Calculated properties

Compound & Symmetry & Case & Theory & Remark & Result & expt. \\
\hline
ordered W0.75Mo0.25S0.5Te1.5 & Pmm2 & Nb-for-W substitution (site 3 of 3), 1 in 6 & LDA & doubtful: it includes the strain energy of another functional's geometry & ΔE_sub -0.80 eV & - \\
CaY2Cu6 & P6/mmm & neutral interstitial Cu, 27-atom cell & r2SCAN & - & density of states within about 0.4 eV of the Fermi energy 0.558 states/eV per atom & - \\
TaPd7 & C2/m & Au-for-Pd substitution (next to 8 Pd and 4 Ta), 1 in 28 & PBEsol & doubtful & ΔE_sub 0.61 eV & - \\
ZnAl4GeN6 & Cm & - & HSE06 & - & a-axis lattice constant 5.421 Å; lattice parameter b 9.390 Å; lattice parameter c 5.056 Å & - \\
SrLuCuSe3 & Cmcm & Cd-for-Cu substitution, 1 in 6 & HSE06 & - & calculated widest gap in the density of states around E_F 1.957 eV; calculated E_gap (HOMO-LUMO) 0.000 eV & - \\
FeZn & P4/mmm & - & r²SCAN+rVV10 & - & net magnetic moment μ 1.26 μB/atom & - \\
MgPb3S2Se2 & R3m & Bi substituting for Pb (next to 6 S), 1 in 12 & PBEsol & - & ΔE_sub 0.92 eV & - \\
Rb2LiRhH6 & P-3m1 & neutral Rh vacancy, 60-atom cell, from the pure elements & r²SCAN+rVV10 & - & formation energy E_f 9.46 eV & - \\
NiB (nickel monoboride) & Pnma & (0 0 1) facet, 11.8 Å film & BEEF-vdW & doubtful: it includes the strain energy of another functional's geometry & specific surface energy 1.95 J/m2 & - \\
Nb2Co & - & (101) film, about 10 Å thick, with Mn for the outermost Co & r2SCAN & - & work function φ 4.18 eV & - \\
(11-20) CaPtZn2 surface & R3m & 4.4 Å film & r2SCAN & - & mean NN distance 2.602 Å; separation of the film's two opposite outermost atomic planes 2.645 Å; shortest interatomic distance 2.490 Å & - \\
HfRu3C & Pm-3m & B substituting for C, 1 in 8 & HSE06 & doubtful: it includes the strain energy of another functional's geometry & ΔE_sub -0.92 eV & - \\
NaCdAs & F-43m & (110) surface, 13.8 Å film & HSE06 & doubtful: it includes the strain energy of another functional's geometry & specific surface energy 0.36 J/m2 & - \\
NiSnO3 (nickel stannate) & R-3 & (0001) facet, 9.2 Å film & SOGGA & - & VBM depth below vacuum 5.05 eV & - \\
YAu6Al & C2/m & - & r2SCAN & - & density of states within about 0.2 eV of the Fermi energy 0.278 states/eV per atom; G_Hill 22.80 GPa; Hill-averaged Young's modulus 64.43 GPa; polycrystalline Poisson's ratio ν (Hill average) 0.413; aggregate compressional wave velocity V_P 3.236 km/s; isotropic aggregate V_S 1.244 km/s & - \\
LiMnCl3 & R-3 & - & SevenNet-0 (machine-learned potential) & - & elastic constant C44 2.75 GPa; maximum zone-centre phonon frequency ω_max of the modelled cell 231.7 cm^-1; polycrystalline Poisson's ratio ν (Hill average) 0.356; aggregate compressional wave velocity V_P 3.116 km/s; isotropic aggregate V_S 1.475 km/s; Debye temperature from elastic constants 178.7 K & - \\
stannite Cu2ZnSiTe4 & - & Hf-for-Cu substitution, 1 in 10 & r2SCAN & - & calculated widest gap in the density of states around E_F 0.436 eV; calculated E_gap (HOMO-LUMO) 0.000 eV & undoped Cu2ZnSiTe4 (tetragonal, I-42m): band gap 1.47 eV \\
KAgF4 (potassium tetrafluoroargentate(III)) & I4/mcm & neutral K vacancy, 24-atom cell & TM & - & total spin moment m_s of the cell 1 Bohr magnetons; maximum site-projected spin moment 0.101 Bohr magnetons & - \\
SrMg2Rh & R3m & Zn substituting for Mg (site 1 of 2), 1 in 16 & optPBE-vdW & - & ΔE_sub -0.35 eV & - \\
RuGa2Al6 & P31m & - & AM05 & - & density of states within about 0.4 eV of the Fermi energy 0.292 states/eV per atom & - \\
YRhNiB2C & I-4m2 & - & HSE06 & - & calculated energy gap 0.00 eV & - \\
La2Rh3Ge & R-3m & neutral La-on-Rh antisite, 24-atom cell, from the pure elements & HSE06 & doubtful: it includes the strain energy of another functional's geometry & formation energy E_f 3.36 eV & - \\
LaYRh2Ge4 & C2/m & - & r2SCAN & doubtful: a label or description may not fit the structure that was computed & a-axis lattice constant 16.67 Å & - \\
Ba3SiO5 & I4/mcm & Ti substituting for Ba (8-fold site), 1 in 12 & r²SCAN+D3(BJ)-ATM+SOC & - & ΔE_sub 2.78 eV & - \\